First-principles data

At the r2SCAN+U level, Sr3VO5 (space group I-42d) shows a calculated band gap of 0.66 eV.

At the DFT (r2SCAN) level, Cr₅Ge (space group P4/mmm) shows a calculated band gap of 0.00 eV.

According to r2SCAN+rVV10, SbAsSe4 (space group P21/c) has a calculated band gap of 0.86 eV.

At the DFT (r2SCAN) level, W5Si2 (space group P4/mbm) shows a calculated band gap of 0.00 eV.

At the DFT (r2SCAN) level, La₂PdIrO₆ (space group P2₁/m) shows a calculated band gap of 0.31 eV.

According to DFT (r2SCAN), TbInSiO₅ (space group P2₁/c) (remark: 4f levels left out) has a calculated band gap of 4.06 eV.

At the DD-RSH-CAM with spin-orbit coupling level, NbPO₅ (space group C2/c) shows a calculated band gap of 5.45 eV.

At the r2SCAN+rVV10 level, NiCoMoS₄ (space group C2) shows a calculated band gap of 0.00 eV.

According to hybrid DFT (HSE06), SiB₂CS₂ (space group P3m1) has a calculated band gap of 2.79 eV.

According to r2SCAN+rVV10, Te₂S₃ (space group I4/mmm) has a calculated band gap of 0.00 eV.

At the DD-RSH-CAM level, MgSiO3 (space group C2/m) shows a calculated band gap of 8.91 eV. Experiment gives MgSiO3 (enstatite, Pbca) a band gap of 8.8 eV (300 K, normal-incidence specular reflectance).

According to r2SCAN+rVV10, Hg₂ZnS₃ (space group P1) has a calculated band gap of 1.55 eV.

According to r2SCAN+rVV10, FeAuF₆ (space group R32) has a calculated band gap of 1.24 eV.

According to hybrid DFT (HSE06), WRe₄OsC₃ (space group P6₃mc) has a calculated band gap of 0.00 eV.

At the DFT (r2SCAN) level, BeIn2O4 (space group I4/mmm) (no spin) shows a calculated band gap of 0.23 eV.

At the DFT (r2SCAN) level, Zn3InAlN4 (space group P63mc) shows a calculated band gap of 0.24 eV.